DFT results

(010) Ga$_2$InBAs$_4$ surface (Cm), 7.8-Å-thick slab / DFT (r2SCAN) / electron affinity χ: 4.12 eV
CdCa$_2$I$_6$ (P$\bar{3}$1m) / TASK / electron effective mass: 0.79 m_0